According to HSE06, FeC4O4 (Ibam) has a calculated E_gap of 3.2 eV. According to HLE17, SrCuSeF (P4/nmm) (under biaxial strain of +1.5% in the (001) plane, other dimensions fixed) has a strong optical absorption onset E_onset at 10 μm⁻¹ of 3.337 eV, a reflectance R at λ = 589 nm of 17.25 %, a refractive index at a wavelength of 589 nm of 2.421, an extinction coefficient k at 589 nm of 0.011, a refractive index at a wavelength of 193 nm of 2.373 and an extinction coefficient k at 193 nm of 1.223. At the LDA level, NiW8 (I4/mmm) shows a D(E) averaged from about 0.2 eV below to about 0.2 eV above EF of 0.820 states/eV per atom. According to WC, GeSe (P6_3/mmc) (at a pressure of 0.5 GPa) has a D(E) averaged from about 0.2 eV below to about 0.2 eV above EF of 0.156 states/eV per atom and an average vF of 6.312 10⁵ m/s. At the PBEsol level, TaMo2 (Fd-3m) shows a softest optical mode frequency at q = 0 (negative if unstable) of 109.5 cm^-1. According to PBEsol, WCoGe (Pnma) (keeping the VCoGe lattice) has a D(E) averaged from about 0.4 eV below to about 0.4 eV above EF of 0.715 states/eV per atom. At the r²SCAN level, ordered In0.75Al0.25Sb0.375As0.625 (R3m) (at a pressure of 4 GPa) shows an a of 4.274 Å, a c-axis lattice parameter of 83.98 Å, a mass density of 5.559 g/cm3, an avg. NN distance rNN of 2.581 Å, a shortest In–neighbor distance in the first coordination shell of 2.579 Å and a distance from In to its farthest first-shell neighbor of 2.762 Å. At the WC level, ZnY2Pd3 (P4/mmm) (remark: doubtful: the k-mesh, or the interpolation on it, may be too coarse) shows a D(E) averaged from about 0.2 eV below to about 0.2 eV above EF of 0.498 states/eV per atom.